r2SCAN+rVV10 predicts that Cu_6 on W(110)-(2×1)-O (0.5 ML, threefold hollow sites) (lowest form found, unreacted with the surface) (remark: this method missed its lab check; a larger cell may hold a lower, longer shape; rests on an intact structure that is metastable against reacting with the surface) has an energy per atom to break the cluster up completely into isolated adatoms on the surface of 0.14 eV, a dissociation energy for loss of one atom as an isolated adatom of 0.10 eV, a formation energy per atom relative to the bulk metal of 0.81 eV, an average binding energy per atom of the supported cluster, free-atom reference (positive = bound) of 3.33 eV, a fragmentation energy into adsorbed clusters of 4 and 2 atoms of -0.20 eV and a fragmentation energy into adsorbed clusters of 3 and 3 atoms of -0.69 eV. r2SCAN+rVV10//rev-vdW-DF2 gives the 1,3-c-C6H8 adsorbate on Mo(111) (chd: 1,3-cyclohexadiene) (remark: the same calculation in rev-vdW-DF2 missed its lab check on binding energies) a harmonic ΔG_ads at 200 °C, 10 Pa of -1.52 eV, a harmonic ΔG_ads at 300 °C, 10 Pa of -1.24 eV and a harmonic ΔG_ads at 400 °C, 10 Pa of -0.96 eV.